A neutral Na monovacancy (V(Na)) in NaIrS₂ [R3̄m] (28-atom cell, μi = μi(pure element)) was studied in HSE06 (remark: doubtful: it includes the strain energy of another functional's geometry), where its defect formation energy equals 2.42 eV. Na replacing Hf (Na(Hf)) in HfTa₃C₂ [P3̄m1] (dopant: Na, 25%) was studied in SCAN+rVV10, where its density of states within about 0.4 eV of the Fermi level equals 0.512 states/eV per atom. A neutral Cs monovacancy (V(Cs)) (6-fold site) in Cs₄Fe₂O₅ [C2/c] (supercell size: 44 atoms) was studied in r²SCAN (remark: not the ground state), where its net spin moment of the cell equals 39 μB and its largest spin moment on one atom equals 3.676 μB. A neutral Ca monovacancy (V(Ca)) in ordered CaGa₂.₅Al₁.₅ [P4̄m2] (30-atom cell, μi = μi(pure element)) was studied in PET-OMat-S (machine-learned potential), where its defect formation energy equals 2.20 eV. A (001) slab of Sr₂PdIn₂ (slab thickness of about 11 Å, indexed in the ordered cell, In atoms nearest the surface replaced with Sn) was studied in PBEsol, where its density of states within about 0.2 eV of the Fermi level equals 0.537 states/eV per atom. Ga substituting for Al (site 1 of 6) in TaNb3Al12 [P2/m] (1 in 24) was studied in r²SCAN, where its substitution energy equals 0.10 eV. Within PBEsol, Sr₂MgGa₂As₄ [C2/m] is found to have a density of states within about 0.4 eV of the Fermi level of 0.175 states/eV per atom. Within PBEsol, a (100) slab of BaSr₈Ca₄ (slab thickness of about 7 Å, surface indexed in the ordered cell) is found to have a lattice constant a of 5.828 Å, a lattice constant b of 14.76 Å, a mean distance to the nearest neighbour of 3.942 Å and a height between the outermost atoms of 6.666 Å. Within HSE06, a neutral O monovacancy (V(O)) (site 2 of 4) in InCu₃Ga₄O₈ [Pmm2] (supercell size: 32 atoms) (remark: doubtful: the moment doesn't fit the electron count, so bands are partly filled on this k-mesh) is found to have a computed gap between filled and empty levels of 0.000 eV, a net spin moment of the cell of 1 μB and a largest spin moment on one atom of 0.088 μB. Within MACE-MPA-0 (machine-learned potential), Zr₅In [Cmmm] is found to have a bulk modulus of 92 GPa. A neutral native Ru interstitial (Ruᵢ) in K₂RuF₂Cl₄ [C2/m] (supercell size: 36 atoms) was studied in r²SCAN, where its largest shift of a host atom equals 0.488 Å. Al₂Te₅ [P1̄] was studied in HSE06+D3, where its computed band gap equals 1.46 eV. A neutral Se monovacancy (V(Se)) (site 3 of 5) in ordered ZnS₀.₁₂₅Se₀.₈₇₅ [Cm] (32-atom cell, μi = μi(pure element)) was studied in vdW-DF2 (remark: doubtful: it includes the strain energy of another functional's geometry), where its defect formation energy equals 2.20 eV. Within HISS, As replacing N (As(N)) in Ba₄N₂FBr [R3̄m] (1 in every 8 substituted) is found to have a computed widest gap near the Fermi level of 2.095 eV and a computed gap between filled and empty levels of 2.095 eV. The (0 0 1) surface plane of cadmium diarsenide (CdAs₂) [P2₁/c] (thickness t = 8.2 Å) was studied in r²SCAN, where its surface energy equals 0.47 J/m². A neutral H interstitial in Sn2Si3 [Cm] (30-atom cell, Si-rich) was studied in PBEsol, where its defect formation energy equals 0.86 eV. Within r²SCAN, Hf₄GeC₂Bi [P6̄m2] is found to have a lattice constant a of 3.363 Å and a lattice constant c of 13.87 Å. Within r2SCAN+rVV10, the (1 1 1) surface plane of Co₆BSn₂ [Fm3̄m] (thickness t = 12.9 Å) is found to have a net moment of 0.88 μB per atom. Within r2SCAN+rVV10, Fe replacing Rh (Fe(Rh)) in TiIr₆Rh [Fm3̄m] (1 in every 4 substituted) (remark: doubtful) is found to have a substitution energy of -0.11 eV. Y replacing La (Y(La)) in CaLa₂Pd₃ [P4/mmm] (1 in every 8 substituted) was studied in MVS, where its density of states within about 0.4 eV of the Fermi level equals 0.630 states/eV per atom. ordered Na₀.₅Li₀.₅O [P6₃/mmc] was studied in PBEsol, where its energy of formation equals -1.30 eV per atom. Nb₂VRu₆Zn₃ [Immm] was studied in r²SCAN, where its density equals 10.21 g/cm³, its mean distance to the nearest neighbour equals 2.598 Å, its lattice constant a equals 4.307 Å, its lattice constant b equals 6.088 Å, its lattice constant c equals 12.90 Å and its mean distance from Nb to its 8 nearest neighbours equals 2.665 Å. Within PBEsol, Zn replacing Ge (Zn(Ge)) (7-fold site) in Y₂PtAl₆Ge₄ [R3̄m] (1 in every 16 substituted) is found to have a substitution energy of 0.92 eV. A (110) slab of NbCu₂ (thickness ≈ 10 Å, indexed as {100} in the underlying cubic cell) was studied in PBEsol, where its lattice constant a equals 3.827 Å, its lattice constant b equals 11.00 Å, its mean distance to the nearest neighbour equals 2.512 Å and its height between the outermost atoms equals 7.543 Å.